{"formula": "CoCu3Sn6", "sg": "P21/c, #14", "case": "(001)-oriented surface, film thickness 4.6 Å", "xc": "DFT-LDA", "remark": "doubtful: it includes the strain energy of another functional's geometry", "surface energy [J/m²]": 1.0}
{"formula": "V2Mo", "sg": "I4/mmm, #139", "case": "(110)-oriented surface, film thickness 10.6 Å", "xc": "r²SCAN", "density of states within about 0.2 eV of the Fermi level [states/eV per atom]": 1.013}
{"formula": "Ge4Si3", "sg": "Imm2, #44", "case": "substitutional P on the Si site (PSi) (site 6 of 6), 1/12 substitution", "xc": "DFT-LDA", "remark": "doubtful: it includes the strain energy of another functional's geometry", "substitution energy [eV]": 0.5}
{"formula": "Zn4S2SeTe", "sg": "I-4, #82", "case": "substitutional Sb on the Se site (SbSe), 1/5 substitution", "xc": "GGA-PBEsol", "substitution energy [eV]": 2.4}